First-principles data

compound  space group  system  functional  remark  result
H2O* on Al/Ni-terminated NiAl(110) precovered with 10.7 O*/nm²  -  0.94 nm² cell  rev-vdW-DF2  this method missed its lab check on clean surfaces; the surface itself rearranges  adsorption energy E_ads (negative = bound) -1.18 eV; coverage-induced change in adsorption energy from the clean surface (positive if weaker) -0.63 eV
the reaction IrH(PF3)4(g) + Al(CH3)3(g) → IrAl(s) + 4 PF3(g) + C2H6(g) + CH4(g)  -  -  ωB97M(2) with measured sublimation enthalpies and rev-vdW-DF2's formation energy of the solid  the same calculation in ωB97M-V missed its lab check  reaction enthalpy ΔH at T = 298 K 0.19 eV
the gas-phase dissociative ionization e⁻ + AsH(tBu) → As(tBu) + H⁺ + 2 e⁻  -  -  CCSD(T)//ωB97X-D3(BJ)  not checked against measurements  thermochemical onset at 0 K 16.49 eV
PH3 adsorbed on α-cristobalite SiO2(101) with 2.4 OSiMe3 and 2.4 OH per nm²  -  coverage 0.61 per nm², intact  RPA+rSE@PBEsol//r2SCAN+rVV10  not checked against measurements; one of several forms of this termination  adsorption energy (negative if bound) -0.33 eV
hexagonal BaPd5  P6/mmm  r2SCAN structure  LAK  -  (ρ₀λ)_a, constant mean free path 14.9 ×10⁻¹⁶ Ω m²; (ρ₀λ)_c, constant mean free path 8.34 ×10⁻¹⁶ Ω m²; resistivity × mean free path (constant MFP, based on direction-averaged conductivity) 11.8 ×10⁻¹⁶ Ω m²
dissociation of adsorbed C2H5 into adsorbed C2H4 and H on the Ni/Si-terminated NiSi(111) surface  -  -  harmonic transition-state theory on r2SCAN+rVV10//rev-vdW-DF2  the same calculation in rev-vdW-DF2 missed its lab check on barriers  log10 of the forward rate constant in s⁻¹ at 200 °C -2.8; log10 of the forward rate constant in s⁻¹ at 300 °C -0.2; log10 of the forward rate constant in s⁻¹ at 400 °C 1.6; log10(k_rev/s⁻¹) at 300 °C, per site at unit coverages -2.7
Mo  Im-3m  free-standing 1.1 nm thick (100) film, 7 atomic layers, with 10.1 N atoms/nm² adsorbed in an ordered layer on the top face  PBEsol on rescaled r2SCAN geometries  -  electronic density of states D(EF) per atom of the conducting material 0.898 states/(eV atom)
Pca2_1 ZrO2:(Gd,Sc) with 6.25% Gd and 6.25% Sc on the cation sublattice and 3.12% charge-compensating V_O on the O sublattice  -  stress-free, one quasi-random Zr28Gd2Sc2O62 cell, uniform polarization reversal with the polar and spacer layers swapping roles  DFT (r2SCAN)  the same calculation in r2SCAN+rVV10 missed its lab check; a more distorted form of the stress-free polar phase is lower; real films switch at far lower fields  intrinsic Ec from the steepest slope of the path (forward) 4.8 MV/cm; intrinsic coercive field for backward switching, from the steepest slope of the energy path 2.5 MV/cm
YPdPb  P-62m  r2SCAN structure  r2SCAN + SOC  -  (ρ₀λ)_a, constant mean free path 60.5 ×10⁻¹⁶ Ω m²; (ρ₀λ)_c, constant mean free path 13.4 ×10⁻¹⁶ Ω m²; resistivity × mean free path (constant MFP, based on direction-averaged conductivity) 27.9 ×10⁻¹⁶ Ω m²
amorphous ternary oxide containing gallium and zinc in a mole ratio of 1 to 1  -  Zn atom (bonded to 4 O; 3.12 Å from the defect) at interstitial H (charge -1; as a hydroxyl; nearest metals Ga at 2.5 Å, Ga at 2.5 Å, Zn at 2.5 Å, Zn at 2.6 Å and Zn at 2.8 Å)  DFT (r2SCAN)  not checked against measurements; a learned potential made the glass; metals trap two of the electrons, and in HSE06 such forms are almost never as stable as charge +1; without the cell's charged background, about 0.2 eV higher per unit of positive charge; with the core hole its sign may differ  ΔEB(Zn 1s, initial state) with respect to the pristine-film Zn average -0.15 eV; initial-state contribution to the Zn 1s binding energy shift, referenced to the same atom with no defect present 0.04 eV
amorphous 2:2:1 indium-gallium-zinc oxide  -  O atom (bonded to 1 Ga and 2 Zn; 3.84 Å from the defect) at interstitial H (charge +1; as a hydroxyl; nearest metals Ga at 2.5 Å, Ga at 2.5 Å, In at 2.6 Å, Ga at 2.7 Å and In at 3.1 Å)  HSE06 on r2SCAN geometries  such values missed their lab check; a learned potential made the glass  oxygen-17 quadrupolar coupling C_Q 5.48 MHz
bare Si(100), with buckled dimers (p(2×2))  -  Si atom (in H8NSi3; bonded to 2 H and N, and to Si of the surface) of reacted trisilylamine (split into H8NSi3 (on Si) and H (on Si)), coverage 0.85 per nm²  r2SCAN ΔSCF on r2SCAN+rVV10 geometries  its lab check passed, but had no case like this; other products may be lower  Si 2p3/2 XPS binding energy referred to the vacuum level of the surface before adsorption and calibrated to a single measured peak 105.94 eV; Si 2p3/2 binding energy shift relative to the substrate peak 1.69 eV; initial-state contribution to the Si 2p3/2 core-level shift relative to the substrate peak 0.59 eV; screening component of the substrate-referenced silicon 2p3/2 binding-energy shift 1.10 eV
the gas-phase reaction SiF3(OSiH3) → SiF2(OSiH3) + F  -  -  r2SCAN-D4//PBE0-D3(BJ)  -  bond-breaking enthalpy at 298 K 666.8 kJ mol⁻¹
pristine Ru(0001)  -  reaction HfCp(NMe2)3 → Hf(C5H5)(NMe2)2* + NMe2* (HfCp(NMe2)3 = (cyclopentadienyl)tris(dimethylamido)hafnium) at a full inhibitor layer of hexafluoroacetylacetone (enol) (bound by Hhfac → C5HO2F6* + ½ H2; 2.5 per nm²), 1.57 nm² cell, gas at 10 Pa  transition-state theory on r2SCAN+rVV10  not checked against measurements; from a constrained structure, not a true saddle; the inhibitors move aside, over an unknown barrier; with estimated vibrations  log10 of the attempt frequency for reaction from the adsorbed state in s⁻¹ at 250 °C 8.4; log10 of the surface reaction rate constant relative to the adsorbed state, k in s⁻¹, T = 250 °C -16.1
amorphous 1:1:2 indium-gallium-zinc oxide  -  O vacancy (charge +1; the missing O was bonded to 1 In and 2 Ga; nearest metals Ga at 1.8 Å, In at 2.3 Å, Ga at 3.0 Å, Zn at 3.1 Å and Ga at 3.4 Å)  hybrid DFT (HSE06)  not checked against measurements; a learned potential made the glass; it may ionize in a larger cell  Eq − ½(E_(q−1) + E_(q+1)) (> 0: charge state q never stable) 0.48 eV
Pca2_1 HfO2 (111) slab in vacuum (5 cation layers)  -  polar axis c, with 2 × (O replaced by NH) on each face per 45 Å² cell  r2SCAN+rVV10  not checked against measurements; includes the effect of the field from its faces' net charge  surface excess energy per unit area, averaged over the top and bottom surfaces and referenced to the crystal and free NH3 and H2O at 0 K 2.418 J/m²; formation energy relative to bulk monoclinic P21/c and gas-phase NH3 and H2O at 0 K 722.7 meV per cation; energy per O-to-NH exchange on the clean film by reaction with NH3 and loss of H2O (products minus reactants) 0.918 eV
TiI/C54-TiSi2(111) (Si-terminated)  -  -  RPBE//rev-vdW-DF2  the same calculation in rev-vdW-DF2 missed its lab check  energy of formation from Ti(s), HI(g) and H2(g) -2.18 eV
non-crystalline Al2O3 on the (-201) plane of beta-phase Ga2O3  -  Ga atom (bonded to 1 H at 1.75 Å and 3 O at 1.79 to 1.83 Å; bonded to the added H; 0.5 Å into the β-Ga2O3 from the interface) at an O vacancy with added H (charge +1; 1.0 Å into the β-Ga2O3 from the interface) in a stack  hybrid DFT (HSE06)  one small model of the interface; the glass has partly ordered  Ga IAO charge (ground state) 1.07 e
Al0.75Sc0.25N:Ga (16.7 cat%), layered hexagonal structure with the layers fixed flat  -  clamped to the wurtzite phase's (0001) plane at +3% biaxial strain, one quasi-random Al28Sc12Ga8N48 cell  DFT (r2SCAN)  not checked against measurements  a lattice parameter 3.328 Å; c 4.426 Å
the gas-phase insertion MoO2Cl2 + SiCl2 → MoO2(SiCl3)Cl  -  -  collision theory for hard spheres 5 Å across  not checked against measurements; no saddle was found, and the real rate may be far lower; may be far slower at low pressure  log10 of an upper bound on the high-pressure-limit rate coefficient in cm³ molecule⁻¹ s⁻¹ at 100 °C -9.6; log10 of an upper bound on the high-pressure-limit rate coefficient in cm³ molecule⁻¹ s⁻¹ at 200 °C -9.5; log10 of an upper bound on the high-pressure-limit rate coefficient in cm³ molecule⁻¹ s⁻¹ at 300 °C -9.5; log10 of an upper bound on the high-pressure-limit rate coefficient in cm³ molecule⁻¹ s⁻¹ at 400 °C -9.4
atomic O adsorbed on Ir(111) precovered with 13.6 F per nm²  -  1.03 nm² cell  optB88-vdW//rev-vdW-DF2  the same calculation in rev-vdW-DF2 missed its lab check on clean surfaces  E_form using H2O gas and H2 gas as references 1.35 eV; coverage-induced change in adsorption energy from the clean surface (positive if weaker) 0.95 eV
low-density a-InGaZnO4 model with ρ = 5.53 g·cm⁻³  -  In atom (bonded to 5 O and 1 H; to 6 O without the defect; 1.95 Å from the defect) at an O vacancy holding two H (charge +2; as one H on metal and a hydroxyl; the missing O was bonded to 2 In and 1 Zn; nearest metals In at 2.1 Å, In at 2.1 Å, Zn at 2.6 Å, Zn at 3.6 Å and Zn at 3.6 Å)  LAK on r2SCAN geometries  such values missed their lab check, which had only other elements; a learned potential made the glass  ¹¹⁵In nuclear quadrupole coupling constant (C_Q) -108 MHz
gaseous Mo(PF3)5  -  name: pentakis(trifluorophosphine)molybdenum  PBE0-D3(BJ)//ωB97X-D3(BJ)  not checked against measurements  vertical ionization potential 9.09 eV; adiabatic ionization energy 8.38 eV; EA_v 2.20 eV; adiabatic electron affinity 2.68 eV; VDE (anion) 3.20 eV
gaseous WH2  -  name: tungsten dihydride  ωB97M-V//ωB97X-D3(BJ)  not checked against measurements; spin-contaminated  EA_v 0.70 eV